formula & system & theory & remark & result \\
\hline
amorphous mixed oxide of indium, gallium and zinc in the atomic proportions 3:2:1 & Ga atom (bonded to 4 O at 1.78 to 1.90 Å), defect-free, quenched sample 2 & r2SCAN with semicore states & such values missed their lab check; a learned potential made the glass & ⁷¹Ga C_Q -24.6 MHz \\
glassy phosphosilicate network of composition Si32P4O74 with 0.125 P atoms per Si & reaction Si-O + HF → Si-F + H-O of one molecule with one Si-O bond, lowest found in a search over such bonds & PBE0-D3(BJ) on r2SCAN+rVV10 geometries & barely checked against measurements; the glass is a bond-switching model; probably about 0.2 eV too low, to judge by coupled cluster on molecules; the molecule may have easier ways to react & ΔE‡ (relative to the separated gas molecule and glass) 0.56 eV \\
isolated neutral P–V diatomic system & lowest electronic state found, relative to the separate atoms & scalar-relativistic MP2 & not checked against measurements & two-body interaction energy at 1 Å separation 64.76 eV; two-body interaction energy at 1.2 Å separation 25.16 eV; two-body interaction energy at 1.3 Å separation 15.51 eV; two-body interaction energy at 1.4 Å separation 9.098 eV; two-body interaction energy at 1.5 Å separation 4.558 eV; two-body interaction energy at 1.6 Å separation 1.137 eV \\
sinoite (Si2N2O) & missing O atom adjacent to C replacing N, charge 0, spin 1/2, about C1 symmetry, nucleus: N with 3 Si at 1.72 to 1.73 Å, 2.8 Å from the atom with the most spin & r2SCAN on HSE06 geometries & - & CQ(¹⁴N) -1.99 MHz; atomic spin population (Voronoi partitioning) 0.039 electrons \\